DFT results

1. Ti8CN3 in P-4m2: optPBE-vdW near-Fermi-level density of states (DOS, window half-width ≈ 0.4 eV) 0.560 states/eV per atom